Calculated properties

compound & case & method & remark & A$_{iso}$(¹⁷⁷Hf) [MHz] & ¹⁷⁷Hf dipolar HFC A$_{dip}$ (A∥ = A$_{iso}$ + 2A_dip) [MHz] \\
\hline
monoclinic HfO$_{2}$ & F$_\text{O}$ defect, charge 0, spin 1/2, on the O site with 3 Hf at a mean 2.08 Å, about C1 symmetry, nucleus: Hf with 7 O at 2.06 to 2.28 Å, 3.27 Å from the atom with the most spin & DD-PBE0 on HSE06 geometries & hardly checked against measurements for such a metal; the orbital term is left out, and may be large; the isotropic part lacks core polarization & -5.85 & 2.42 \\